{"formula": "cubic CoAl", "sg": "Pm-3m, #221", "case": "isolated [100] nanowire with a diameter of 0.45 nm, made, 4 atoms/cell, cell formula Al2Co2, 300 K, I ∥ wire axis", "xc": "DFT (PBEsol)", "remark": "not checked against measurements", "ballistic conductance [G₀]": 2.66, "ballistic conductance per cross-sectional area [×10¹⁵ S/m²]": 1.29, "ratio to the bulk's ballistic conductance per area": 2.66, "ratio to the bulk's conductivity (at the same constant relaxation time)": 2.79, "share of the ballistic conductance in the majority spin channel [%]": 42}
{"formula": "amorphous Al2O3 surface with an OH density of 7.2 nm⁻²", "case": "reaction O-[C4H12NSi]* + AlMe3 → O-AlMe2* + [C4H12NSi]Me (AlMe3 = trimethylaluminium) at a full inhibitor layer of bis(dimethylamino)dimethylsilane (bound by SiMe2(NMe2)2 + H* → SiC4H12N* + C2H7N; 1.8 per nm²), 10 Pa gas pressure, 1.11 nm² cell", "xc": "transition-state theory on rev-vdW-DF2//r²SCAN+rVV10", "remark": "not checked against measurements; from a constrained structure, not a true saddle; one patch of a glass that a learned potential made; the slab has a lower form; with estimated vibrations", "log10 of the rate constant of the reaction from the adsorbed state in s⁻¹ (250 °C)": -5.5}
{"formula": "MnP-type NiSi(010) / 4 atomic planes of bcc Mo(110) / MnP-type NiSi(010) junction", "case": "written from the bottom layer up, lattice-matched with 3:13:3 surface cells, strains up to 3.3%, close-packed rows misoriented by 1° at the lower interface and 1° at the upper", "xc": "r2SCAN meta-GGA", "remark": "an idealized interface; a lower structure may exist", "net Bader charge per area of the lower NiSi [e/nm²]": -2.5, "net Bader charge per area of the Mo [e/nm²]": 5.0, "net Bader charge per area of the upper NiSi [e/nm²]": -2.5}
{"formula": "ring species cyclo[C(CH3)(SiH)CHCHCHCH] adsorbed on Si-terminated PtSi(011), axes ordered b < a < c", "xc": "rev-vdW-DF2", "net Bader charge on the adsorbate [e]": -0.49, "work function change on adsorption (one adsorbate per 1.58 nm²) [eV]": -0.54, "highest harmonic wavenumber of the adsorbate [cm-1]": 3109}
{"formula": "tetragonal La2Ni5C3", "sg": "P4/mbm, #127", "case": "structure optimized with r2SCAN", "xc": "r²SCAN + spin-orbit coupling", "mean Fermi velocity [×10⁵ m/s]": 1.90}
{"formula": "180° domain boundary on (10-10) in wurtzite GaP", "case": "IDB*-type zigzag inversion domain boundary", "xc": "r²SCAN+rVV10", "mean bond length of Ga (inside a domain) [Å]": 2.355, "mean bond length of Ga (at the wall) [Å]": 2.349, "mean bond length of Ga (at the moving wall's transition state) [Å]": 2.332}
{"formula": "unsupported (001) nanosheet comprising 6 cationic layers of orthorhombic Pca21-Hf0.5Zr0.5O2", "case": "[001] polar axis, Hf and Zr on alternating atomic planes, pristine surfaces identified by the unrelaxed slab's polarization", "xc": "r²SCAN+rVV10", "remark": "not checked against measurements; the film left that phase as it relaxed, and what it became depends on the search; the k-mesh can miss a band edge", "ionisation energy (polarization's positive face) [eV]": 7.30, "ionisation energy (polarization's negative face) [eV]": 7.35, "electron affinity (polarization's positive face) [eV]": 3.23, "electron affinity (polarization's negative face) [eV]": 3.28, "calculated band gap (counting any surface states) [eV]": 4.07}
{"formula": "t-phase HfO2 (P42/nmc) doped with 12.5% Ta (cation-site basis) and 6.25% N (anion-site basis)", "case": "σ = 0, single SQS configuration, Hf28Ta4O60N4", "xc": "HSE06 on r²SCAN+rVV10 geometries", "remark": "not checked against measurements; the tetragonal cell is distorted, and is tetragonal only on average", "calculated band gap (counting any defect levels) [eV]": 4.65}
{"formula": "polar o-HfO2 with 6.25% of the cations replaced by Gd and 1.56% of the O sites left vacant as compensation", "case": "(111) film, +2% biaxial strain, one Hf30Gd2O63 SQS", "xc": "r2SCAN meta-GGA", "remark": "not checked against measurements", "mean static permittivity (at fixed strain)": 25.5, "static permittivity normal to the film (at fixed strain)": 23.6, "mean optical permittivity": 4.64, "static permittivity along the long axis a (at fixed strain)": 20.7, "static permittivity along b (at fixed strain)": 27.0, "static permittivity along the polar axis c (at fixed strain)": 29.0}
{"formula": "gas-phase ion-pair dissociation e⁻ + GeHI2 → GeHI⁺ + I⁻ + e⁻", "xc": "ωB97M-V//ωB97X-D3(BJ)", "remark": "not checked against measurements", "thermochemical threshold energy at 0 K [eV]": 7.31}
{"formula": "bare W(110) against amorphous Si3N4 having 4.3 NH2 and 4.3 NH sites per nm²", "case": "initial uptake of HfCl4 after the inhibitor butyl(dimethylamino)dimethylsilane (100 Pa; a full layer wherever it stays), gas-phase precursor at a pressure of 10 Pa", "xc": "transition-state theory on optB88-vdW//r²SCAN+rVV10 (no better than guessing on published processes)", "remark": "r2SCAN+rVV10 missed its lab check on sticking probabilities; first steps on ideal surfaces, not a film's selectivity; one patch of a glass that a learned potential made; the limits are for a further step that takes 1 s or no time; the slab has a lower form; this approach missed its lab check on selectivity; uptake on Si3N4 may be too high; uptake on W(110) is rough", "lower limit of log10 of the uptake rate on W(110) over that on Si3N4 (150 °C)": -2.4, "lower limit of log10 of the uptake rate on W(110) over that on Si3N4 (250 °C)": -5.3, "lower limit of log10 of the uptake rate on W(110) over that on Si3N4 (350 °C)": -7.3, "upper limit of log10 of the uptake rate on W(110) over that on Si3N4 (150 °C)": 0.0, "upper limit of log10 of the uptake rate on W(110) over that on Si3N4 (250 °C)": 0.0, "upper limit of log10 of the uptake rate on W(110) over that on Si3N4 (350 °C)": -0.1}
{"formula": "W vacancy in amorphous W4N", "case": "unweighted average over sites", "xc": "PBEsol on r²SCAN geometries", "remark": "not checked against measurements; a learned potential made the glass; sites were chosen for an easy hop of the host's atom", "formation energy (against bulk W) [eV]": 2.52}
{"formula": "4H-SiC(0001) slab whose top-layer Si atoms are each capped with a single H", "case": "etch step (*C)3SiH + F2(g) → (*C)2SiHF + *CF (F2 breaking the Si-C back bond), supercell cross-section 0.98 nm²", "xc": "RPBE//r²SCAN+rVV10", "remark": "not checked against measurements; a ligand bridges two atoms, which the equation doesn't show; on the hexagonally stacked one of this polytype's two terraces", "reaction energy (from the separated reactants to the product) [eV]": -0.99}
{"formula": "Sn in place of one Pd atom 4.5 Å below the Pd(111) surface", "xc": "BEEF-vdW on rescaled rev-vdW-DF2 geometries", "remark": "the same calculation in rev-vdW-DF2 missed its lab check on pure metals", "substitution energy (Sn taken from solid α-Sn, Pd returned to solid Pd) [eV]": -2.26}
{"formula": "InN", "sg": "P63mc", "case": "Sn on N's site at the I1 stacking fault on (0001), charge -1", "xc": "r2SCAN meta-GGA", "remark": "not checked against measurements", "segregation energy (on the site nearest the fault plane, negative if bound, from the side of the polar fault on which the guest's energy is lower) [eV]": -0.103}
{"formula": "rhombohedral BaTiO3", "sg": "R3m", "case": "In on Ba's site", "xc": "r²SCAN with HSE06 band edges", "remark": "a charge may not be stable; this method missed its lab check on levels", "zero phonon line (hole capture at charge 0) [eV]": 2.61, "relaxation energy (hole capture at charge 0) [eV]": 0.94, "mean phonon energy (hole capture at charge 0) [meV]": 41, "lower bound on the Huang Rhys factor (hole capture at charge 0)": 23.1, "classical barrier to nonradiative capture (hole capture at charge 0) [eV]": 0.74, "emission width at 300 K (hole capture at charge 0) [eV]": 0.57}
{"formula": "NiSi(010) (clean surface, Pnma indexing, b = shortest axis)", "case": "surface Ni atom (bonded to 4 Si, and to P of the adsorbate; 0.2 Å above the adsorbate-free surface's top heavy atom) beside intact adsorbed PH3, coverage 0.89 × 10¹⁴ cm⁻²", "xc": "r²SCAN on r²SCAN+rVV10 geometries", "remark": "the thin slab distorts; the surface is metastable, as it has a lower form; at best metastable, as a reacted form is lower", "Bader charge of Ni (ground state) [e]": -0.42, "Bader charge of Ni (with the core hole, counting its charge) [e]": -0.06}
{"formula": "bare ruthenium(0001)", "case": "reaction Ru(EtCp)2 → C14H17Ru* + H* (by C-H scission; Ru(EtCp)2 = bis(ethylcyclopentadienyl)ruthenium) at a full inhibitor layer of methanethiol (bound by MeSH → CH3S* + ½ H2; 6.3 per nm²), 10 Pa gas pressure, 1.57 nm² cell", "xc": "transition-state theory on optB88-vdW//r²SCAN+rVV10", "remark": "not checked against measurements; a spectator ligand has slipped on or left its metal; assumes that the H is carried off; the inhibitors move aside, over an unknown barrier; with estimated vibrations", "log10 of the net rate per site in s⁻¹, ignoring competing reactions (150 °C)": -33.4, "log10 of the net rate per site in s⁻¹, ignoring competing reactions (250 °C)": -27.3, "log10 of the net rate per site in s⁻¹, ignoring competing reactions (350 °C)": -23.2}
{"formula": "H-capped Si(111) (one H per first-layer Si) functionalized with 7.8 F per nm² by displacement of H", "case": "recoil ejection of SiF from the surface, SiF group with 3 Si–Si bonds to the solid and its Si at 1.61 Å below the outermost atom, launched as a whole with 7.607 eV along the outward normal, 1.15 nm² surface cell, T = 0 K, single trajectory", "xc": "r²SCAN molecular dynamics", "rise of the SiF (at 114.76 fs) [Å]": 3.50}
{"formula": "gas-phase reaction WOF4 + NH3 → WOF3(NH2) + HF", "xc": "ωB97M-V//PBE0-D3(BJ)", "remark": "not checked against measurements; the barrier from the reactants' complex may be much higher", "activation enthalpy at 298 K (one step, from separated reactants) [kJ/mol]": 75.8, "Gibbs energy of activation at 298 K and 1 bar (one step, from separated reactants) [kJ/mol]": 119, "Gibbs energy of activation at 500 K and 1 bar (one step, from separated reactants) [kJ/mol]": 148, "Gibbs energy of activation at 700 K and 1 bar (one step, from separated reactants) [kJ/mol]": 177}
{"formula": "nonpolar layered hexagonal GaN in which the layers are held flat, beryllium substitutes for 18.8% of the cations and 6.25% of the nitrogen sites are left empty to compensate", "case": "σ = 0, single SQS configuration, Ga39Be9N45", "xc": "DFT-LDA", "remark": "not checked against measurements", "lattice constant a [Å]": 3.252, "lattice constant c [Å]": 4.501}
{"formula": "initially bare Al(100), after adsorbing 9.4 Cl per nm²", "case": "1.27 nm² cell", "xc": "r²SCAN+rVV10", "remark": "a rebuilt layer, which a real surface needn't reach", "mean Bader charge before the modification (lifted surface Al bonded to 4 Cl of the added atoms) [e]": 0.00}
{"formula": "Ni adatom on Ni/Si-terminated fluorite NiSi2(110)", "case": "surface reconstruction not considered", "xc": "DFT (PBEsol)", "remark": "the same calculation in r2SCAN missed its lab check on pure metals' adatoms; which defect holds an off-stoichiometry is unsure; this ideal face wouldn't be stable in equilibrium", "activation energy of diffusion, formation plus migration (along [-110], stoichiometric crystal at 300 °C) [eV]": 2.40}
{"formula": "bare NiAl(110)", "case": "Ti atom (bonded to 4 N, and to 2 Ni of the surface) of intact adsorbed Ti(NMe2)4, coverage 1.08 per nm²", "xc": "r²SCAN ΔSCF on r²SCAN+rVV10 geometries", "remark": "its lab check passed, but had no case like this; its calibration, in a metal, may not carry over; less sure for a transition metal in a compound", "core-level Ti 2p3/2 binding energy (from the Fermi level, calibrated to one measured line) [eV]": 455.34}